Computed values

With PET-MAD-S 1.6 (machine-learned potential), we obtain for the hcp elemental silver (0001) surface (P6$_3$/mmc) (film thickness 4.7 Å) a surface formation energy of 0.90 J m⁻². As measured, Ag (Fm-3m) has a mean surface energy of 1.14 J/m² (crystal-vapour).

With GGA-PBEsol, we obtain for the (100) surface of Ta2W (Fmmm) (8.1 Å film) a surface formation energy of 3.33 J m⁻².

With r2SCAN meta-GGA, we obtain for the In$_5$GaAs$_6$ (010) surface (Cm) (film thickness 19.4 Å) (remark: doubtful: it includes the strain energy of another functional's geometry) a surface formation energy of 0.58 J m⁻².

With MACE-MPA-0 (machine-learned potential), we obtain for the Ni$_2$MnGa (100) surface (I4/mmm) (film thickness 5.6 Å) a surface formation energy of 1.76 J m⁻².